| crystal | space group | method | ρ [g/cc] |
|---|---|---|---|
| KMn2F6 | Cm | r²SCAN+U | 2.91 |